Computed values

SnSiO4 [C2221] / mTASK / effective mass of electrons 0.70 m_0
Pt2CuAl3 [P4/mmm] / r²SCAN / average volume per atom 14.0 Å3/atom
TiMoTe4 [P-6m2] / PET-MAD-S 1.6 (machine-learned potential) (remark: doubtful: it includes the strain energy of another functional's geometry) / formation energy per atom -0.52 eV/atom
TiNi2Si [Fm-3m] / MACE-MPA-0 (machine-learned potential) / average volume per atom 12.0 Å3/atom